Calculated properties

According to WC, NaFeO2 [R-3m] (spins alternating (11-20) planes) (remark: doubtful: it includes the strain energy of another functional's geometry) has a relative energy vs. the run started from ferromagnetic order of 32.53 meV per Fe atom.
At the PBE+U level, BiPFe2O6 [R3m] ((10-11)-layered antiferromagnetic order) (remark: doubtful: it includes the strain energy of another functional's geometry) shows a relative energy vs. the run started from ferromagnetic order of -779.8 meV per Fe atom.
According to PBE, LuFe2O4 [R-3m] (no spin) (remark: doubtful: it includes the strain energy of another functional's geometry) has a relative energy vs. the run started from ferromagnetic order of 1197 meV per Fe atom.
At the r2SCAN level, antiperovskite Fe3GaN [Pm-3m] (nonmagnetic calculation) (remark: doubtful: it includes the strain energy of another functional's geometry) shows a relative energy vs. the run started from ferromagnetic order of 422.5 meV per Fe atom.
At the LDA level, Th2FeS5 [C2/c] (no spin) (remark: doubtful: it includes the strain energy of another functional's geometry) shows a relative energy vs. the run started from ferromagnetic order of -145.6 meV per Fe atom.
At the WC level, CsFeSe2 [Immm] (nonmagnetic calculation) (remark: doubtful: it includes the strain energy of another functional's geometry) shows a relative energy vs. the run started from ferromagnetic order of 116.2 meV per Fe atom.
At the TPSS level, YFeO3 [P63/mmc] (nonmagnetic calculation) (remark: doubtful: it includes the strain energy of another functional's geometry) shows a relative energy vs. the run started from ferromagnetic order of 1206 meV per Fe atom.
According to r2SCAN+rVV10, L10 FePd [P4/mmm] (no spin) (remark: doubtful: it includes the strain energy of another functional's geometry) has a relative energy vs. the run started from ferromagnetic order of 1633 meV per Fe atom.
At the LDA level, RbZrFeAs2 [I-4m2] ((001)-layered antiferromagnetic order) (remark: doubtful: it includes the strain energy of another functional's geometry) shows a relative energy vs. the run started from ferromagnetic order of -10.48 meV per Fe atom.
According to LAK, FeNbO4 [Cmmm] (nonmagnetic calculation) (remark: doubtful: it includes the strain energy of another functional's geometry) has a relative energy vs. the run started from ferromagnetic order of 2001 meV per Fe atom.
According to r2SCAN, cubic BaFeO3 (nonmagnetic calculation) has a relative energy vs. the run started from ferromagnetic order of 1757 meV per Fe atom.
At the PBEsol level, L12-ordered Fe3Pd (nonmagnetic calculation) (remark: doubtful) shows a relative energy vs. the run started from ferromagnetic order of 215.6 meV per Fe atom.
According to PBEsol, Pb2FeTaO6 [Fm-3m] (no spin) has a relative energy vs. the run started from ferromagnetic order of 144.5 meV per Fe atom.
According to LAK, Fe4ZnB4Si [Cmmm] (nonmagnetic calculation) (remark: doubtful: it includes the strain energy of another functional's geometry) has a relative energy vs. the run started from ferromagnetic order of 482.6 meV per Fe atom.
According to PBE, goethite (HFeO2) [Pnma] (nonmagnetic calculation) (remark: doubtful) has a relative energy vs. the run started from ferromagnetic order of -109.9 meV per Fe atom.